Simulation summary

the Σ31 (651)[-111] symmetric tilt grain boundary in fcc Al was studied in RPBE (remark: the same calculation in r2SCAN missed its lab check), where its excess energy of the grain boundary per unit area equals 0.398 J/m2. A Zn atom (neighbours O at 1.94, 2.00, 2.04 and 2.44 Å; nearest metal Ga at 2.65 Å; 2.19 Å from the defect) at an O vacancy (charge +1; the missing O was bonded to 1 Ga and 2 Zn; nearest metals Ga at 1.5 Å, Zn at 2.1 Å, Zn at 2.2 Å, Ga at 2.9 Å and Ga at 3.2 Å) in amorphous Ga-Zn oxide (Ga:Zn = 1:1) was studied in r2SCAN (remark: not checked against measurements; a learned potential made the glass; the isotropic part lacks core polarization; this form is never the stable one in HSE06), where its a_iso(⁶⁷Zn) equals 226 MHz, its principal ⁶⁷Zn hyperfine coupling constant of smallest magnitude equals 216 MHz, its principal ⁶⁷Zn hyperfine coupling constant of intermediate magnitude equals 220 MHz and its largest-magnitude principal value of the ⁶⁷Zn hyperfine tensor equals 242 MHz.